DFT results

According to RPBE on r²SCAN geometries, a hafnium-for-silicon substitution (HfSi) in Ni2Si (Pnma) (remark: not checked against measurements) has a Hf impurity formation energy, referenced to bulk Hf and bulk Si of 0.94 eV.
According to optB86b-vdW on r²SCAN geometries, iron in an interstitial position (Fe_i) in Ta (P42/mnm) (remark: not checked against measurements) has a heat of solution of Fe from bulk iron of 1.25 eV.
According to r²SCAN on r²SCAN+rVV10 geometries, one Kr atom in a-La2Si2O7 (most favorable site in one cell, center to nearest glass atom 2.61 Å before insertion, shortest contact after insertion 2.85 Å for Kr–O) (remark: not checked against measurements; a learned potential made the glass) has an E(host + dissolved gas) − E(host) − E(free gas) of 0.75 eV.
At the PBEsol on r²SCAN geometries level, a nickel-for-silicon substitution (NiSi) in ZrSi2 (Cmcm) (most favorable crystallographically distinct site, rich conditions limited only by the pure elements or spontaneous vacancies, no other intermetallics or compounds included) (remark: not checked against measurements) shows a defect formation energy of dissolved Ni, Zr-rich chemical potentials, bulk Ni reference of -1.07 eV and a defect formation energy of dissolved Ni, Si-rich chemical potentials, bulk Ni reference of 0.07 eV.
At the RPBE on r²SCAN geometries level, Mg on Zr's site in ZrN (Fm-3m) (rich limits set by the pure elements or spontaneous vacancies, ignoring other compounds) (remark: not checked against measurements) shows a defect formation energy of dissolved Mg, Zr-rich chemical potentials, bulk Mg reference of 0.79 eV and a defect formation energy of dissolved Mg, N-rich chemical potentials, bulk Mg reference of -1.18 eV.
At the r²SCAN level, Br trapped at a vacancy of Ni in NiSi (Pnma) (Br next to 5 Ni and 3 Si, one Si atom moved from its own site to a site of Ni, including the vacancy's formation, Br taken from HBr with release of H2, removed Ni referred to the pure element) (remark: not checked against measurements) shows a solution energy E_sol excluding zero-point energy of 6.09 eV and a zero-point-corrected energy of solution ΔE_sol of 6.10 eV.
According to rev-vdW-DF2 on r²SCAN+rVV10 geometries, one NO molecule in amorphous SiO2 containing one OH for every six silicon atoms (simulated as Si36O75H6) (most favorable site in one cell, center to nearest glass atom 3.19 Å before insertion, shortest contact after insertion 2.99 Å for N–O) (remark: not checked against measurements; the glass is a bond-switching model; the search can miss sites where the gas takes an electron or reacts) has an E(host + dissolved gas) − E(host) − E(free gas) of -0.31 eV.
According to PBEsol on r²SCAN geometries, Ti on Os's site in OsAl (Pm-3m) (remark: not checked against measurements) has a Ti impurity formation energy, referenced to bulk Ti and bulk Os of -0.21 eV.